First-principles data

intermetallic Ir2Ni [Immm] was studied in MACE-MPA-0 (machine-learned potential), where its formation energy per atom equals 0.0 eV/atom.
Ni2AlP [P21/c] was studied in DFT (PBEsol), where its formation energy per atom equals -0.6 eV/atom.
A freestanding sheet of IrSnS4 (iridium tin sulfide) [P2/m] (thickness 1 layer) was studied in r2SCAN-L (remark: doubtful: it includes the strain energy of another functional's geometry), where its formation energy per atom equals -0.4 eV/atom.
Po6Bi4As2Se3 [C2/m] was studied in PET-MAD-S 1.6+D3(BJ) (machine-learned potential), where its formation energy per atom equals -0.1 eV/atom.
Within DFT (PBEsol), W2Au10Zn3Pd [Amm2] is found to have a formation energy per atom of 0.1 eV/atom.
Within DFT (r2SCAN), Rb2Cu2ZrS4 [C2/m] is found to have a formation energy per atom of -1.3 eV/atom.
Sc2La2Sb2P [I4/mmm] was studied in r2SCAN-L (remark: doubtful: it includes the strain energy of another functional's geometry), where its formation energy per atom equals -1.2 eV/atom.
Within PET-OMat-S (machine-learned potential), intermetallic Co3CuAl2 [P4mm] is found to have a formation energy per atom of -0.2 eV/atom.
Within PET-OMat-S (machine-learned potential), intermetallic MnRu3Ir2 [P2/m] is found to have a formation energy per atom of 0.0 eV/atom.
intermetallic Zr4CoPd [P4/mcc] was studied in DFT (r2SCAN), where its formation energy per atom equals -0.3 eV/atom.
Within hybrid DFT (HSE06), SrCuNiF6 (strontium copper nickel fluoride) [C2] is found to have a formation energy per atom of -2.8 eV/atom.
ordered Hf0.5Ti1.5MoC2N [C2] was studied in DFT (r2SCAN), where its formation energy per atom equals -1.0 eV/atom.
Hg2CdSTe2 [Cmc2_1] was studied in DFT (r2SCAN), where its formation energy per atom equals -0.4 eV/atom.
intermetallic Ru4Rh5 [I4/mmm] was studied in DFT (LDA) (remark: doubtful: it includes the strain energy of another functional's geometry), where its formation energy per atom equals 0.0 eV/atom.
intermetallic MgTi2Mo [P4/mmm] was studied in hybrid DFT (HSE06) (remark: doubtful: it includes the strain energy of another functional's geometry), where its formation energy per atom equals 0.0 eV/atom.
intermetallic Mg2InBi [Pmmn] was studied in DFT (r2SCAN), where its formation energy per atom equals -0.1 eV/atom.